{"compound": "H at an interstitial site in amorphous Ga-Zn oxide (Ga:Zn = 1:1 at. ratio)", "method": "DD-PBE0", "remark": "a learned potential made the glass; the activation energy is too high, to judge by measurements", "standard deviation among samples of the long-range migration barrier measured from the deepest site, charge +1 [eV]": 0.08}
{"compound": "oxygen vacancy in amorphous InGaZnO₄ (cooling rate 270 K/ps)", "method": "HSE06", "remark": "a learned potential made the glass; not checked against measurements", "standard deviation among samples of the long-range migration barrier measured from the deepest site, charge +2 [eV]": 0.29}
{"compound": "missing oxygen atom in amorphous In-Ga oxide with an In-to-Ga atomic ratio of 1:2", "method": "HSE06", "remark": "a learned potential made the glass; not checked against measurements", "standard deviation among samples of the long-range migration barrier measured from the deepest site, charge +2 [eV]": 0.36}
{"compound": "H at an interstitial site in amorphous In-Ga oxide (In:Ga = 1:1 at. ratio)", "method": "DD-PBE0", "remark": "a learned potential made the glass; the activation energy is too high, to judge by measurements", "standard deviation among samples of the long-range migration barrier measured from the deepest site, charge +1 [eV]": 0.11}
{"compound": "H_i defect in amorphous In-Ga-Zn oxide, cation ratio In:Ga:Zn = 4:1:1", "method": "HSE06", "remark": "a learned potential made the glass; the activation energy is too high, to judge by measurements", "standard deviation among samples of the long-range migration barrier measured from the deepest site, charge +1 [eV]": 0.23}
{"compound": "O-site vacancy in amorphous quaternary In–Ga–Zn–O, In:Ga:Zn = 2:1:1", "method": "HISS", "remark": "a learned potential made the glass; not checked against measurements", "standard deviation among samples of the long-range migration barrier measured from the deepest site, charge +2 [eV]": 0.25}
{"compound": "O-site vacancy in amorphous quaternary In–Ga–Zn–O, In:Ga:Zn = 5:1:6", "method": "r2SCAN", "remark": "a learned potential made the glass; not checked against measurements", "standard deviation among samples of the long-range migration barrier measured from the deepest site, charge +2 [eV]": 0.21}
{"compound": "an O vacancy in amorphous In-Ga oxide (In:Ga = 2:1)", "method": "HISS", "remark": "a learned potential made the glass; not checked against measurements", "standard deviation among samples of the long-range migration barrier measured from the deepest site, charge +2 [eV]": 0.25}
{"compound": "H_i defect in amorphous In-Ga-Zn oxide, cation ratio In:Ga:Zn = 3:1:2", "method": "HSE06", "remark": "a learned potential made the glass; the activation energy is too high, to judge by measurements", "standard deviation among samples of the long-range migration barrier measured from the deepest site, charge +1 [eV]": 0.16}
{"compound": "O-site vacancy in amorphous quaternary In–Ga–Zn–O, In:Ga:Zn = 1:1:2", "method": "HSE06", "remark": "a learned potential made the glass; not checked against measurements", "standard deviation among samples of the long-range migration barrier measured from the deepest site, charge +2 [eV]": 0.18}